DFT results

[optB88-vdW//r²SCAN+rVV10] amorphous SiO2 with 4.1 OH per nm², reaction O-H* + Ru(tmm)(CO)3 → O-Ru(CO)3(tmm·H)* (Ru(tmm)(CO)3 = tricarbonyl(trimethylenemethane)ruthenium) at a full inhibitor layer of CF3COOH (bound by CF3COOH + OH* → C2O2F3* + H2O; 3.4 per nm²), 1.45 nm² cell (remark: not checked against measurements; a higher saddle may lie on the way; from a constrained structure, not a true saddle; one patch of a glass that a learned potential made; the slab has a lower form): saddle-point energy relative to the isolated reactants = 1.05 eV, ETS − EIS, with the adsorbed state as initial state (IS) = 1.82 eV, shift of the transition-state energy by the inhibitor, inhibited less uninhibited surface, each at its best site = 1.15 eV
[ωB97M-V//r²SCAN+rVV10] periodic bulk crystal of MgCl₂ (space group R-3m), etch reaction MgCl2(s) + 2 HCOOH(g) → Mg(HCOO)2(g) + 2 HCl(g) (remark: only r2SCAN+rVV10 has a lab check's verdict): overall reaction energy per atom removed = 2.27 eV
[r²SCAN+rVV10//rev-vdW-DF2] HF adsorbate on Mo₃Si(110), Si-terminated (remark: the same calculation in rev-vdW-DF2 missed its lab check): adsorption energy E_ads (negative = bound) = -0.31 eV
[PBE0-D3(BJ)//ωB97X-D3(BJ)] gas-phase dissociative ionization e⁻ + SnF4(SMe2) → SnF3(SMe2)⁺ + F + 2 e⁻ (remark: not checked against measurements): Eth (thermochemical, 0 K) = 11.91 eV
[ωB97X-D3(BJ)] gaseous ReI⁺, sextet, cation of: rhenium monoiodide: interatomic distance d(Re-I) = 2.474 Å
[LDA] La,Ta-codoped polar orthorhombic Hf₀.₅Zr₀.₅O₂ (Pca2₁) with 6.25% La and 6.25% Ta on the cation sites, stress-free, single Hf₁₄Zr₁₄La₂Ta₂O₆₄ special quasirandom structure, collective polarization reversal through the nonpolar tetragonal intermediate (remark: the same calculation in r2SCAN+rVV10 missed its lab check; real films switch at far lower fields): forward intrinsic coercive field (maximum-slope estimate from the switching path) = 10.5 MV/cm, backward intrinsic coercive field (maximum-slope estimate from the switching path) = 11.9 MV/cm
[r²SCAN+rVV10] porous organosilicate glass (SiCOH) with two methyl groups to three Si (modelled as Si27C18O45H54), reaction Si-O + NH3 → Si-NH2 + H-O of one molecule with one Si-O bond, at one 1.62 Å bond picked as typical, with the attacked Si bonded to 3 O and 1 C, and the leaving O to 2 Si at an angle of 141° to the bond (remark: barely checked against measurements; the glass is a bond-switching model; probably about 0.2 eV too low, to judge by coupled cluster on molecules): saddle-point energy (isolated molecule + pristine glass taken as zero) = 1.58 eV, ΔE‡ relative to the molecule's lowest minimum beside the bond = 1.88 eV
[ωB97M-V//ωB97X-D3(BJ)] the gas-phase ion-pair formation e⁻ + Pt(CO)3(PH3) → Pt(CO)2(PH3)⁻ + CO⁺ + e⁻ (remark: not checked against measurements): Eth (thermochemical, 0 K) = 14.26 eV
[LAK on r²SCAN geometries] non-crystalline In–Ga–Zn oxide with [In]:[Ga]:[Zn] = 2:2:1, O atom (bonded to 1 In and 2 Ga at 1.89 to 2.07 Å), no defects, quench #5 (remark: such values missed their lab check; a learned potential made the glass): ¹⁷O quadrupolar coupling constant C_Q = 3.31 MHz
[harmonic transition-state theory on RPBE//rev-vdW-DF2] the reaction WO2Cl* → WOCl* + O* on Si-terminated tetragonal WSi2(112) (remark: the surface itself rearranges; the saddle has no imaginary mode on a rigid slab): log10 kb (s⁻¹ per site, unit coverages) at 300 °C = 2.7
[ωB97M-V//r²SCAN+rVV10] amorphous HfO₂ surface with an OH density of 6.7 nm⁻², reaction O-H* + HfCp(NMe2)3 → O-Hf(C5H5)(NMe2)2* + HNMe2 (HfCp(NMe2)3 = (cyclopentadienyl)tris(dimethylamido)hafnium) at a full inhibitor layer of isopropanol (bound by iPrOH + OH* → C3H7O* + H2O; 5.0 per nm²), supercell area of 1.19 nm² (remark: not checked against measurements; a surface atom is drawn up, over an unknown barrier; from a constrained structure, not a true saddle; one patch of a glass that a learned potential made): saddle-point energy relative to the isolated reactants = 5.77 eV, ETS − EIS, with the adsorbed state as initial state (IS) = 6.66 eV, shift of the transition-state energy by the inhibitor, inhibited less uninhibited surface, each at its best site = 7.58 eV
[PBEsol on r²SCAN geometries] sandwich of non-crystalline HfO₂ between TaN(001) slabs (oxygen content raised by 4.8 atoms per nm²), O vacancy (3.8 Å into the amorphous HfO2 from the electrode's outer plane; nearest its centre are O at 1.8 Å, O at 1.9 Å and O at 2.0 Å) in a stack (remark: atoms' shifts narrowly missed their lab check; one small model of the interface; the stack has a lower, rebuilt form): defect-induced O 1s core-level binding-energy shift without final-state effects, for an individual atom 2.7 Å from the defect centre = 0.15 eV, defect-induced O 1s core-level binding-energy shift without final-state effects, for an individual atom 2.8 Å from the defect centre = 0.03 eV, defect-induced O 1s core-level binding-energy shift without final-state effects, for an individual atom 3.4 Å from the defect centre = 0.01 eV, defect-induced O 1s core-level binding-energy shift without final-state effects, for an individual atom 3.6 Å from the defect centre = 0.20 eV, defect-induced Hf 4f core-level binding-energy shift without final-state effects, for an individual atom 3.6 Å from the defect centre = 0.11 eV, initial-state O 1s BE shift due to the defect for the atom with the lower of 2 distinct values 3.7 Å from its center = -0.12 eV